Calculated properties

AM05 gives a neutral vacancy on the hafnium sublattice (site 2 of 2) in Hf2GeSiO8 in I-4m2 (supercell size: 48 atoms) a cell spin magnetic moment of 4.004 μB and a maximum atom-resolved spin moment of 0.319 μB. DFT-r2SCAN predicts that bismuth at the tellurium position (next to 1 Cd and 3 Mg) in MgCd3ZnTe5 in Cm (1-in-15 replacement) has a cell spin magnetic moment of 1 μB and a maximum atom-resolved spin moment of 0.427 μB. PBEsol+D3 predicts that a neutral gallium-on-selenium antisite defect (site 1 of 2) in γ-GaSe (biaxially strained by +2% in the (0001) plane, cell of 28 atoms) has a cell spin magnetic moment of 0.992 μB and a maximum atom-resolved spin moment of 0.222 μB. DFT-PBE gives a neutral vacancy on the sulfur sublattice (next to 1 P) in a sheet of Mn2PAsS6 (supercell size: 30 atoms) a cell spin magnetic moment of 16 μB and a maximum atom-resolved spin moment of 3.278 μB. DFT-PBEsol predicts that a neutral vacancy on the boron sublattice in KBBF (KBe2BO3F2) (supercell size: 36 atoms) has a cell spin magnetic moment of 3 μB and a maximum atom-resolved spin moment of 0.515 μB. DFT (LDA) predicts that a neutral phosphorus-on-chlorine antisite defect in Ba2PCl in R-3m (supercell size: 28 atoms) has a cell spin magnetic moment of 2 μB. r²SCAN+D3(BJ) gives a neutral vacancy on the nitrogen sublattice (next to 1 Al and 3 In) in ordered In0.5Al0.5N in P3m1 (supercell size: 36 atoms) (remark: doubtful) a cell spin magnetic moment of 0.469 μB and a maximum atom-resolved spin moment of 0.023 μB. DFT-PBE predicts that lead at the indium position (site 1 of 2) in Y2Sc3In2N7 in Imm2 (1-in-4 replacement) (remark: doubtful: the moment doesn't fit the electron count, so bands are partly filled on this k-mesh) has a cell spin magnetic moment of 0.525 μB and a maximum atom-resolved spin moment of 0.063 μB. DFT-PBEsol predicts that neutral interstitial nitrogen in α-Ge3N4 (supercell size: 28 atoms) has a cell spin magnetic moment of 1 μB and a maximum atom-resolved spin moment of 0.212 μB. DFT-PBE predicts that a neutral vacancy on the aluminum sublattice (site 1 of 4) in ordered In0.2Al0.8P in Cm (supercell size: 30 atoms) (remark: doubtful: the moment doesn't fit the electron count, so bands are partly filled on this k-mesh) has a cell spin magnetic moment of 1.994 μB and a maximum atom-resolved spin moment of 0.237 μB. DFT-PBE predicts that a neutral P interstitial in In3GaP2As2 in Pm (32-atom cell) (remark: doubtful: the moment doesn't fit the electron count, so bands are partly filled on this k-mesh) has a cell spin magnetic moment of 0.833 μB and a maximum atom-resolved spin moment of 0.314 μB. PBE0 predicts that a neutral cadmium-on-tellurium antisite defect (next to 1 Cd and 3 Hg) in ordered Cd0.5Hg0.5Te in P3m1 (supercell size: 36 atoms) (remark: doubtful) has a cell spin magnetic moment of 0.000 μB. DFT-PBEsol gives a neutral cobalt-on-phosphorus antisite defect in LiCoPO4 in I-4 (supercell size: 35 atoms) (remark: doubtful) a cell spin magnetic moment of 15 μB and a maximum atom-resolved spin moment of 2.561 μB. DFT-r2SCAN gives Ge substituting for N in GaN in I-4m2 (under -2.4% of biaxial strain in the (001) plane, 1 in 16) (remark: doubtful) a cell spin magnetic moment of 1 μB. DFT-PBEsol gives scandium at the barium position in cotunnite-type BaH2 (1-in-8 replacement) (remark: doubtful) a cell spin magnetic moment of 0.995 μB. DFT-r2SCAN gives a neutral vacancy on the germanium sublattice in ordered Si0.875Ge0.125 in P-43m (supercell size: 32 atoms) (remark: doubtful: the moment doesn't fit the electron count, so bands are partly filled on this k-mesh) a cell spin magnetic moment of 0.667 μB and a maximum atom-resolved spin moment of 0.045 μB. DFT (LDA) predicts that a neutral vacancy on the zinc sublattice in ordered Mg0.6Zn0.4O in R-3m (supercell size: 40 atoms) has a cell spin magnetic moment of 1.913 μB and a maximum atom-resolved spin moment of 0.202 μB. DFT-HSE06 predicts that a neutral silicon vacancy in Si (supercell size: 32 atoms) (remark: doubtful) has a cell spin magnetic moment of 0.500 μB and a maximum atom-resolved spin moment of 0.039 μB. DFT-PBE gives Pb substituting for In (site 2 of 2) in In2GaAl2As5 in Cm (1 in 6) (remark: doubtful) a cell spin magnetic moment of 0.320 μB and a maximum atom-resolved spin moment of 0.034 μB. DFT-PBEsol gives a neutral vacancy on the hafnium sublattice in ordered Hf0.5Ti0.5O2 in Pmc2_1 (supercell size: 24 atoms) a cell spin magnetic moment of 2 μB and a maximum atom-resolved spin moment of 0.571 μB. DFT-PBEsol gives a neutral vacancy on the arsenic sublattice (site 4 of 6) in Ga4ScAlAs6 in Cm (supercell size: 36 atoms) (remark: doubtful) a cell spin magnetic moment of 0.246 μB and a maximum atom-resolved spin moment of 0.022 μB. AM05 gives lead at the titanium position in a sheet of TiCl3 (1-in-8 replacement) a cell spin magnetic moment of 6 μB and a maximum atom-resolved spin moment of 0.873 μB. optB86b-vdW+U gives vanadium at the molybdenum position (next to 3 S and 3 Se) in W2Mo2S7Se in P3m1 (x_V = 16.7%) (remark: doubtful) a cell spin magnetic moment of 0.239 μB and a maximum atom-resolved spin moment of 0.277 μB. DFT-r2SCAN predicts that a neutral magnesium-on-aluminum antisite defect in MgCdGa2Al2O8 in Imm2 (supercell size: 28 atoms) has a cell spin magnetic moment of 1 μB and a maximum atom-resolved spin moment of 0.144 μB. AM05 predicts that Cr substituting for Mo in Mo3InSe3 in P63/m (1 in 12) (remark: doubtful) has a cell spin magnetic moment of 0.348 μB and a maximum atom-resolved spin moment of 0.139 μB. DFT (LDA) gives a neutral vacancy on the lithium sublattice (site 5 of 6) in Li6GeMoO8 in P2 (supercell size: 32 atoms) a cell spin magnetic moment of 1 μB and a maximum atom-resolved spin moment of 0.161 μB. DFT-PBEsol predicts that mercury at the sodium position in NaLaO2 in R-3m (1-in-7 replacement) (remark: doubtful) has a cell spin magnetic moment of 0.484 μB and a maximum atom-resolved spin moment of 0.128 μB. DFT (LDA) predicts that a neutral molybdenum-on-selenium antisite defect in WMoS2Se2 in P-6m2 (supercell size: 24 atoms) has a cell spin magnetic moment of 2 μB and a maximum atom-resolved spin moment of 1.572 μB. DFT-PBE gives selenium at the sulfur position in CeAsS in P4/nmm (x_Se = 25%) (remark: doubtful) a cell spin magnetic moment of 2.572 μB. DFT-PBE predicts that a neutral C vacancy (site 3 of 3) in Si6C5Ge in R3 (24-atom cell) (remark: doubtful: the moment doesn't fit the electron count, so bands are partly filled on this k-mesh) has a cell spin magnetic moment of 1.071 μB and a maximum atom-resolved spin moment of 0.090 μB. DFT-r2SCAN predicts that nitrogen at the oxygen position (next to 3 Mg and 2 Zn) in ordered Mg0.5Zn0.5O in P-6m2 (x_N = 25%) has a cell spin magnetic moment of 1 μB. DFT-PBEsol predicts that mercury at the aluminum position in InGaAl2N4 in P-42m (1-in-8 replacement) (remark: doubtful: the moment doesn't fit the electron count, so bands are partly filled on this k-mesh) has a cell spin magnetic moment of 0.777 μB and a maximum atom-resolved spin moment of 0.086 μB.